Calculated properties

r²SCAN-D4//ωB97X-D3(BJ) run on gas-phase electron–InH(NH2)2 collision process yielding the In(NH2)2⁺ fragment ion, a neutral H atom and 2 free electrons (remark: not checked against measurements) finished: minimum energy thermochemically required for the reaction at 0 K = 9.64 eV
rev-vdW-DF2//r²SCAN+rVV10 run on bare Ru(0001), reaction [C5H6O2]H* + MoO2Cl2 → [C5H6O2]MoOCl2(OH)* at a full inhibitor layer of acetylacetone (enol) (bound by Hacac → C5H7O2* + ½ H2; 2.5 per nm²), 1.57 nm² cell (remark: not checked against measurements) finished: transition-state energy relative to the separated reactants = -0.75 eV, final-state energy with products adsorbed, relative to reactants at infinite separation = -1.93 eV
DD-RSH-CAM run on monoclinic gallium(III) oxide, interstitial manganese atom finished: nearest-neighbor Mn-O distance (charge state +6) = 1.86 Å, nearest-neighbor Mn-O distance (charge state +4) = 1.83 Å, nearest-neighbor Mn-O distance (charge state +3) = 1.85 Å, nearest-neighbor Mn-O distance (charge state +2) = 1.92 Å, nearest-neighbor Mn-O distance (charge state +1) = 1.95 Å
r²SCAN+rVV10 with HSE06 band edges run on monoclinic arsenic selenide [P21/c], antimony-for-selenium substitution, occupying 4e with 2 As neighbours at an average 2.45 Å (remark: a charge may not be stable; this method missed its lab check) finished: (+/3+) level relative to the valence band maximum = 0.05 eV, (+/3+) level's depth below the conduction band minimum = 1.95 eV